compound, symmetry, system, method, remark, result
Y4P3Se, I4/mmm, -, vdW-DF, doubtful: it includes the strain energy of another functional's geometry, formation energy -1.83 eV per atom
L21 NbCo2Al, -, "+1.6% biaxial strain in the (001) plane, other dimensions held", HSE06, -, frequency of the lowest Γ-point optical mode (negative values denote imaginary frequencies) 198.5 1/cm
CdHe2TiF6, Fm-3m, -, LDA (VWN), doubtful, electron effective mass 7.06 m₀
Fr2CaZnI6, P-3m1, -, HSE06, -, theoretical VBM–CBM gap 3.13 eV
Rb2KIrCl6, I4/m, -, r²SCAN, -, volume 29.1 Å³ per atom
HfCu3S4, P-43m, on the lattice of HfAg3S4, SCAN, -, average DOS within approximately ±0.2 eV of the Fermi level 1.051 states/eV per atom
Pt2NiGe, Fmmm, -, optB88-vdW, "doubtful: the average over energy may be far from the value at the Fermi level itself, and can even change the other way", average DOS within approximately ±0.2 eV of the Fermi level 0.378 states/eV per atom
TiCoNiAl, Pmmm, -, GGA-PBEsol, -, average DOS within approximately ±0.2 eV of the Fermi level 0.786 states/eV per atom; Fermi-surface average of vF 3.348 10⁵ m/s
ScAlF6, Fm-3m, -, HSE06, doubtful: it includes the strain energy of another functional's geometry, formation energy -3.98 eV per atom
RbNa4CuO2Se, P4/mmm, -, r²SCAN+D3(BJ), -, formation energy -1.22 eV per atom
PtPdSe4, P21/c, -, TM, -, theoretical VBM–CBM gap 0.36 eV
TaCrIr10, C2/m, -, PBEsol+DMFT, -, largest long-lived d-shell local moment in the paramagnetic state 0.804 μB; max. instantaneous d moment 2.203 μB; quasiparticle mass enhancement 1.200